Cu4MnSe4 (space group I-42m), (001) surface, 16.7 Å film / DFT-r2SCAN / density of states within about 0.2 eV of the Fermi level 0.477 states/eV per atom / spin polarisation near the Fermi level 59.82 % / largest spin moment on one atom 3.857 μB
TiW2NbO8, (010) film, about 10 Å thick (on the ordered crystal's own axes), with Se for the outermost O / DFT-HSE06 / computed band gap 0.00 eV
MnAgZn (space group P4/nmm, No. 129), Mn(Zn)× defect, periodic cell with 24 atoms / DFT-HSE06 / density of states within about 0.4 eV of the Fermi level 0.274 states/eV per atom / spin polarisation near the Fermi level -20.72 % / largest spin moment on one atom 4.194 μB
Mn2FeAs (space group F-43m) / optB88-vdW / density of states within about 0.4 eV of the Fermi level 0.757 states/eV per atom / spin polarisation near the Fermi level 75.84 % / largest spin moment on one atom 2.576 μB
CaSnN2 (space group R-3m), (10-10) surface, 9.5 Å film / PET-OMAD-S (machine-learned potential) / surface energy 2.23 J/m2
Ru₂Ir₃Zn (space group P4/mmm, No. 123), (110) facet, 7.6 Å slab / vdW-DF-cx / density of states within about 0.2 eV of the Fermi level 1.167 states/eV per atom
LaPt₃B (space group P4mm, No. 99) / OFR2 (remark: doubtful: it includes the strain energy of another functional's geometry) / formation energy -0.95 eV/atom
Ba₂AuO₂Br (space group R3̄m, No. 166) / SevenNet-l3i5 (machine-learned potential) / formation energy -2.02 eV/atom
VRh₃ (space group Pm3̄m, No. 221), La(V) defect, 1 out of 8 / DFT-HSE06 / density of states within about 0.4 eV of the Fermi level 0.470 states/eV per atom
Hf₆FeGe₂ (space group P31m, No. 157), Hfᵢ× defect, periodic cell with 27 atoms / r2SCAN+SOC / density of states within about 0.4 eV of the Fermi level 0.773 states/eV per atom
TaNb3Ru12 (space group Im-3m) / optB88-vdW / density of states within about 0.4 eV of the Fermi level 1.106 states/eV per atom
SnGe₈C (space group R3m, No. 160) / DFT-HSE06 (remark: doubtful: it includes the strain energy of another functional's geometry) / formation energy 0.35 eV/atom
YSc2N3 (space group Pmmn), (100) surface, 9.7 Å film / DFT-PBEsol / electron affinity 2.60 eV
Ta2NbW2Mo2 (space group Amm2) / DFT-PBEsol / longitudinal speed of sound in a polycrystal 5.134 km/s / transverse speed of sound in a polycrystal 2.612 km/s / elastic Debye temperature 343.7 K
Cs₂Sr₂AsBi (space group P4mm, No. 99) / SCAN0 / computed widest gap near the Fermi level 2.350 eV / computed gap between filled and empty levels 2.350 eV
Zr₃Ta₂AlC₂ (space group P3m1, No. 156), (112̄0) facet, 6.3 Å slab / DFT-r2SCAN / surface energy 2.33 J/m2
h-WO₃ (space group P6/mmm, No. 191), Ag(W) defect, 16.7% Ag substitution / DFT-HSE06 (remark: doubtful: a hybrid seldom loses a moment, so this one has probably kept a false state from its start) / computed gap between filled and empty levels 0.000 eV / net spin moment of the cell 0.000 μB / largest spin moment on one atom 0.167 μB
Ti2CuAl (space group P3m1), Si substituting for Al (next to 6 Al, 3 Cu and 3 Ti), 1 in 8 / PET-OMat-S (machine-learned potential) / substitution energy 0.01 eV
Ni₂AuCuSn₄ (space group P3̄m1, No. 164) / DFT-PBEsol / bulk modulus 112 GPa
SrLaTeSe (space group R3m, No. 160) / PET-OMat-S (machine-learned potential) / formation energy -1.80 eV/atom
SrB₂PtO₆ (space group R3̄, No. 148), Ga(B) defect, 1 out of 8 / DFT-PBEsol / substitution energy 2.51 eV
Ni₃PtO₈ (space group P3̄m1, No. 164) / vdW-DF-C09 / energy of mixing from NiO2 and PtO2 in the P-3m1 structure 20.19 meV/atom
Zn₃S₂Se (space group P3m1, No. 156), Bi(Se) defect, 1 out of 4 / PBEsol+D3(BJ)+U (remark: doubtful: the moment doesn't fit the electron count, so bands are partly filled on this k-mesh) / net spin moment of the cell 0.553 μB / largest spin moment on one atom 0.169 μB
InGa₇P₂As₆ (space group Cmm2, No. 35), Gaᵢ× defect, 32-atom supercell, elemental reference states / optB88-vdW (remark: doubtful: it includes the strain energy of another functional's geometry) / formation energy 3.42 eV